1. ZrMoN2 [P-3m1], P-3m1 order with 62% unlike pairs: DFT (PBEsol) volume per atom 10.9 A^3/atom
2. ordered Sn0.5Si0.5O2 [Cmmm], -3% (001) biaxial strain, out-of-plane dimension fixed: r2SCANh theoretical minimum direct energy gap 4.687 eV